Zr [P63/mmc], interstitial Li (Li(i)) diffusion
functional: r2SCAN
magnetic moment of Li (at the transition state): 0 μB
relaxation volume (at the transition state): 14.3 Å³
shortest Li-Zr distance (at the transition state): 2.44 Å